Simulation summary

At the HSEsol level, InScCu2O2Te2 (P4mm) (at 15 GPa) shows a calculated E<sub>g</sub> of 0.0 eV.

At the HSE06 level, 4H-SiC (P6<sub>3</sub>mc, #186) (under 5 GPa pressure) shows a calculated direct band gap of 4.421 eV. In experiments on SiC (cubic, F-43m) at ambient pressure, the smallest direct gap is 6.0 eV (300 K).

According to PBEsol, rhombohedral TlBiS<sub>2</sub> (R3m, #160) has a lowest zone-center optical phonon frequency (negative if imaginary) of 41.55 cm-1.

At the r2SCAN level, Ta3CuAl2 (P2/m) shows a calculated density of 11.45 g/cm3, an avg. NN distance r<sub>NN</sub> of 2.774 Å, an a-axis length of 4.908 Å, a unit cell dimension b of 2.831 Å, a lattice parameter c of 6.892 Å and a conventional unit cell angle β of 90.79 degrees.

At the PBEsol level, tetragonal CoGa<sub>2</sub> (P4/mmm, #123) shows a D(E) averaged from about 0.4 eV below to about 0.4 eV above E<sub>F</sub> of 0.525 states/eV per atom, an arithmetic mean of the Voigt and Reuss shear moduli of 72.60 GPa, a VRH-averaged elastic modulus E of 184.7 GPa, an ω<sub>max</sub>(Γ) of the simulation cell of 337.2 cm-1, a directionally averaged bare plasma frequency of 5.880 eV and an ab-plane unscreened plasma frequency of 6.401 eV.

According to PBEsol, monoclinic ordered CdI<sub>1.5</sub>Cl<sub>1.5</sub> (C2, #5) (+3% (001) biaxial strain) (remark: doubtful) has a V/N of 44 Å^3/atom.

According to WC, tetragonal Si<sub>7</sub>C (P-4m2, #115) (-0.5% (001) biaxial strain) has a D(E) averaged from about 0.2 eV below to about 0.2 eV above E<sub>F</sub> of 0.050 states/eV per atom.

According to HSE06, cubic Ni<sub>6</sub>BSn<sub>2</sub> (Fm-3m, #225) has a lowest zone-center optical phonon frequency (negative if imaginary) of 97.80 cm-1.